Calculated properties

An In atom (neighbours O at 2.06, 2.15, 2.15, 2.38 and 2.40 Å; nearest metal Ga at 3.01 Å; 1.93 Å from the defect) with the most spin in its sphere at an O vacancy (charge +1; the missing O was bonded to 2 In and 1 Ga; nearest metals Ga at 1.3 Å, In at 1.9 Å, In at 2.7 Å, Ga at 3.3 Å and Zn at 3.6 Å) in amorphous InGaZnO4 of low density (5.53 g/cm³) was studied in HSE06 on r2SCAN geometries (remark: not checked against measurements; a learned potential made the glass; this method's Ga and In couplings were 30 to 70% too small in two measured radicals; the isotropic part lacks core polarization; this form is never the stable one in HSE06), where its ¹¹⁵In hyperfine tensor average (A_xx + A_yy + A_zz)/3 equals 2010 MHz, its A_min(¹¹⁵In) (hyperfine principal value of smallest magnitude) equals 1935 MHz, its principal ¹¹⁵In hyperfine coupling constant of intermediate magnitude equals 1936 MHz and its ¹¹⁵In HFCC (largest-magnitude principal component) equals 2160 MHz.